First-principles data

orthorhombic In4AlP4Sb in Imm2
functional: LDA
calculated band gap E_g: 0.40 eV

orthorhombic IrAsTe in Pca21, -2.25% uniaxial strain parallel to [010]
functional: PET-MAD-S 1.6 (machine-learned potential)
E(ε) − E(0): 7.388 meV/atom
longitudinal stress in uniaxial tension (+) or compression (−): -5.368 GPa

orthorhombic InAl2P2Bi in Imm2
functional: LDA
DOS near E_F (about ±0.2 eV): 0.031 states/eV per atom

orthorhombic ZrTaMo4 intermetallic in Cmmm, +2.4% [010]/[001] shear strain
functional: CHGNet 0.3.0 (machine-learned potential)
E(ε) − E(0): 0.357 meV/atom
σ_shear: 0.294 GPa

V8Zn in I4/mmm, +0.5% uniaxial strain along [100]
functional: r2SCAN
E(ε) − E(0): -0.140 meV/atom
longitudinal stress in uniaxial tension (+) or compression (−): -0.140 GPa

B2PN in I-42d
functional: HSE06
elastic stiffness c33: 493.4 GPa
elastic stiffness c44: 274.6 GPa
Hill-averaged Poisson ratio: 0.137
empirically predicted hardness H_V: 36.53 GPa
longitudinal wave speed c_L in a polycrystal: 13.28 km/s
shear sound speed (polycrystalline): 8.608 km/s

monoclinic ordered RbI1.5Br0.5 in C2/m
functional: PBEsol
calculated direct band gap: 1.941 eV

Nb3Mo2Co in Cmmm
functional: r2SCAN
calculated band gap E_g: 0.00 eV

tetragonal TaNb6 intermetallic in I4/mmm, +2.4% isotropic strain within the (001) plane
functional: r2SCAN
lattice constant a: 3.382 Å
lattice constant c: 22.47 Å
ρ: 9.540 g cm⁻³
average distance from each atom to its closest neighbor: 2.877 Å
minimum first-shell coordination distance d_min of Ta: 2.884 Å
d_max from Ta to its first coordination shell: 2.884 Å

RuO2 in P42/mnm, +6.75% shear strain between [100] and [001]
functional: PBEsol+DMFT
largest lasting magnetic moment of any d shell in the paramagnetic regime: 0.675 Bohr magnetons
maximum equal-time d-shell moment: 1.673 Bohr magnetons
quasiparticle mass renormalisation: 1.692

tetragonal Pd8Mn intermetallic in I4/mmm, antiferromagnetic order between adjacent (001) planes
functional: HSE06
DOS near E_F (about ±0.4 eV): 0.647 states/eV per atom
largest atomic spin magnetic moment: 4.427 Bohr magnetons

tetragonal CsRbVF2Br4 in I-4m2
functional: HSE06
volume per atom: 33.0 Å³/atom

tetragonal Fe5CoSi2 (iron cobalt silicide) in P-4m2
functional: PBEsol
ΔH_f: -0.42 eV atom⁻¹

tetragonal Pt4Ni4Ga intermetallic in I4/mmm
functional: PBEsol
lowest optical-branch frequency at the BZ center (negative for an imaginary mode): 99.88 cm-1

cubic CaLi intermetallic in Pm-3m
functional: HSE12s+SOC
DOS near E_F (about ±0.2 eV): 0.686 states/eV per atom
⟨v_F⟩: 7.380 10⁵ m/s
Voigt–Reuss–Hill shear modulus: 8.61 GPa
E_Hill: 21.93 GPa
elastic stiffness c11: 23.89 GPa
elastic stiffness c12: 12.26 GPa

C20H20F6O4PS12 in P-1, at 1 GPa
functional: rVV10
remark: without LO-TO splitting
highest optical phonon frequency at Γ: 3095 cm-1